DFT results

| Compound | Symmetry | Case | Functional | Remark | Electron affinity [eV] |
|---|---|---|---|---|---|
| (001) scheelite-type yttrium vanadate surface | - | 5.6 Å thick | DFT-r2SCAN | - | 4.13 |
| zinc-blende SiGe | F-43m | (110) surface, 3.9 Å film, hydrogen-capped | optB88-vdW | - | 2.79 |
| indium monoantimonide | - | (110)-cut slab, thickness ~9 Å, As replacing the outermost Sb atoms | DFT-r2SCAN | - | 4.02 |
| CdHgS2 | Pmn21 | (100) surface, 12.7 Å film | PBE+D3(BJ) | - | 4.59 |
| (111) germanium-I surface | - | d_slab = 16.4 Å, hydrogen termination | DFT-PBEsol | - | 4.08 |
| cotunnite (plumbous chloride) | - | (010) surface plane, 9.0 Å thick | DFT (LDA) | - | 3.95 |
| trigonal AlBCO | P3m1 | 2D form, 2-layer | rev-vdW-DF2 | doubtful | 3.21 |
| (11-20) trigonal ZnCdSe2 surface | P3m1 | 6.2 Å thick | HSE06@PBE | - | 3.68 |
| (110) tetragonal lithium metagallate surface | P4/mmm | 6.4 Å thick | DFT-PBE | - | 5.12 |
| (100) orthorhombic BiLiSeTe surface | Pmn2_1 | 8.9 Å thick | DFT (LDA) | - | 4.51 |
| (110) orthorhombic GaAlInAs3 surface | C222_1 | 16.5 Å thick | HSE06@PBE | - | 4.19 |
| (100) alpha-potassium acid fluoride surface | I4/mcm | 5.5 Å thick | DFT-PBE | - | 0.79 |